Calculated properties

| Compound | System | Method | Atomic-sphere-projected spin magnetic moment of the sulfur at 105.14 fs into the trajectory [Bohr magnetons] |
|---|---|---|---|
| bare zinc-blende ZnS(110) | recoil ejection of S from the surface, single recoil event of 7.819 eV, S knocked outward at 0° to the surface normal, starting 0.01 Å below the highest atom, 3 S-Zn bonds to the substrate, 1.22 nm² supercell at 0 K | r²SCAN molecular dynamics | 1.08 |